1. NaIrS2 [R-3m], Sb substituting for S, 1 in 26: OFR2 calculated largest eigenvalue gap in the neighborhood of the Fermi level 1.045 eV, calculated energy gap between occupied and unoccupied states 0.000 eV
2. InGa2N2As [Imm2, no. 44]: vdW-DF-cx enthalpy of formation -0.21 eV/atom
3. TiFeP [P-62m], Se substituting for P (next to 3 Fe and 6 Ti), 1 in 9: DFT (r2SCAN) substitutional energy 1.58 eV
4. NaLi2CrO4 [I-42m], (100) surface, 10.0 Å film: HISS calculated band gap E_g 3.24 eV